| compound | space group | system | functional | remark | formation energy per atom [eV/atom] |
|---|---|---|---|---|---|
| ordered Al0.5Ga1.5Te5 | Cm | - | TM | doubtful: it includes the strain energy of another functional's geometry | -0.25 |
| Sr4RhAu | P4/mmm | - | r2SCAN-L | doubtful: it includes the strain energy of another functional's geometry | -0.37 |
| ordered In0.25Ga0.75As0.5Sb0.5 | Cm | - | PET-OMat-S (machine-learned potential) | - | -0.20 |
| Ti4Nb3 | I4/mmm | - | r²SCAN | - | 0.06 |
| FeNi6 | I4/mmm | - | GGA-PBEsol | - | -0.02 |
| Ni5Cu4 | I4/mmm | - | BEEF-vdW | doubtful: it includes the strain energy of another functional's geometry | 0.06 |
| Ti3Au3Zn3Al2Ga | P-1 | - | r²SCAN | - | -0.40 |
| Fe4Si5Ge3 | C2 | - | PET-OMat-S (machine-learned potential) | - | -0.09 |
| Au7Ag2 | P-31m | - | OFR2 | doubtful: it includes the strain energy of another functional's geometry | -0.04 |
| ZrTaNi4 | F-43m | - | BEEF-vdW | - | -0.28 |
| MgCdSeTe | R3m | - | r²SCAN | - | -0.95 |
| MnRu2Sn | Fm-3m | - | SevenNet-0 (machine-learned potential) | not the ground state | -0.15 |
| Mo2W6Cr | Immm | - | r²SCAN | - | 0.06 |
| ordered HgS0.6Se0.4 | C2 | - | PET-OMAD-S+D3(BJ) (machine-learned potential) | - | -0.19 |
| Pb3Sn2Se2Te3 | R3m | - | HSE | doubtful: it includes the strain energy of another functional's geometry | -0.44 |
| HfAsP | P4/nmm | - | GGA-PBEsol | - | -0.91 |
| Mo3ReS6Te2 | Pmm2 | - | rev-vdW-DF2 | doubtful: it includes the strain energy of another functional's geometry | -0.68 |
| tetragonal strontium stannate | I4/mcm | - | GGA-PBEsol | - | -2.34 |
| HfRu2Si2 | I4/mmm | - | r²SCAN | - | -0.78 |
| K2In2IBr5 | P1 | - | r²SCAN | - | -1.41 |
| scandium tantalate | P2/m | - | GGA-PBEsol | doubtful: it includes the strain energy of another functional's geometry | -3.10 |
| ilmenite SnTiO3 | - | free-standing 2D crystal, 1 monolayer | optPBE-vdW | - | -2.54 |
| Fr2NbSeBr5 | I4mm | - | r2SCAN+SOC | doubtful: it includes the strain energy of another functional's geometry | -1.59 |
| Zr6C3N2 | C2/m | - | OFR2 | doubtful: it includes the strain energy of another functional's geometry | -1.40 |